Calculations on Au2Sr2AsPO8 in Amm2, No. 38 with MACE-MPA-0 (machine-learned potential) yield a lowest Γ-point phonon frequency excluding acoustic modes (imaginary reported as negative) of 40.68 cm-1.
Calculations on PdCuSn2 in Fm-3m with LDA yield a lowest Γ-point phonon frequency excluding acoustic modes (imaginary reported as negative) of 45.80 cm-1.
Calculations on La2AgAu in R3m with HSE06 yield a lowest Γ-point phonon frequency excluding acoustic modes (imaginary reported as negative) of 49.45 cm-1.
With LDA, we obtain for Xe in P6_3/mmc, No. 194 (at 3 GPa) a lowest Γ-point phonon frequency excluding acoustic modes (imaginary reported as negative) of 41.60 cm-1.
Calculations on AlIn3ScN5 in R3m, No. 160 with HSE06 yield a lowest Γ-point phonon frequency excluding acoustic modes (imaginary reported as negative) of 57.79 cm-1.
With PBEsol+D3(BJ), we obtain for AuNCO in Cmcm, No. 63 a lowest Γ-point phonon frequency excluding acoustic modes (imaginary reported as negative) of 41.32 cm-1.
With PBEsol, we obtain for AgCsSeF6 in P312, No. 149 a lowest Γ-point phonon frequency excluding acoustic modes (imaginary reported as negative) of 27.64 cm-1, a mean clamped-ion dielectric constant of 2.400, a n∞ (orientational average) of 1.549 and an extraordinary minus ordinary refractive index of -0.114.
With r2SCAN, we obtain for AgIn5Se8 in P-42m a lowest Γ-point phonon frequency excluding acoustic modes (imaginary reported as negative) of 33.65 cm-1, an average κL at room temperature of 2.191 W/(m K), a κL (⊥ c, 300 K) of 2.696 W/(m K), a phonon thermal conductivity along the c-axis at room temperature of 1.179 W/(m K) and an average lattice thermal conductivity of the isotopically pure crystal at room temperature of 2.209 W/(m K).
With PBEsol, we obtain for ordered Mg0.2Cd0.8Se in R3m, No. 160 (+2.4% biaxial strain in the (0001) plane) a lowest Γ-point phonon frequency excluding acoustic modes (imaginary reported as negative) of 25.13 cm-1.
With r2SCAN, we obtain for IrSrLiH6 in F-43m, No. 216 a lowest Γ-point phonon frequency excluding acoustic modes (imaginary reported as negative) of 89.42 cm-1, a mean clamped-ion dielectric constant of 3.649, a n∞ (orientational average) of 1.910 and an extraordinary minus ordinary refractive index of 0.000.
Calculations on ordered Sr0.25Ca0.75Ge in Cm, No. 8 (-2% uniaxial strain along [100]) with PBEsol yield a lowest Γ-point phonon frequency excluding acoustic modes (imaginary reported as negative) of 91.37 cm-1.
With MACE-MPA-0 (machine-learned potential), we obtain for In5P2AsBi2 in R3m (on the lattice of In5P2AsSb2) a lowest Γ-point phonon frequency excluding acoustic modes (imaginary reported as negative) of 15.79 cm-1.
With PET-MAD-S 1.6 (machine-learned potential), we obtain for Nb2CSi in Imm2, No. 44 a lowest Γ-point phonon frequency excluding acoustic modes (imaginary reported as negative) of 163.8 cm-1.
Calculations on BiLu2AsO8 in C2, No. 5 with r2SCAN yield a lowest Γ-point phonon frequency excluding acoustic modes (imaginary reported as negative) of 69.04 cm-1, a mean clamped-ion dielectric constant of 4.624 and a n∞ (orientational average) of 2.150.
Calculations on Rb4HFBr2 in P2/m with r2SCAN yield a lowest Γ-point phonon frequency excluding acoustic modes (imaginary reported as negative) of 37.42 cm-1, a mean clamped-ion dielectric constant of 2.432 and a n∞ (orientational average) of 1.559.
With HISS, we obtain for Al5AuZr in P4/mmm, No. 123 a lowest Γ-point phonon frequency excluding acoustic modes (imaginary reported as negative) of 98.04 cm-1.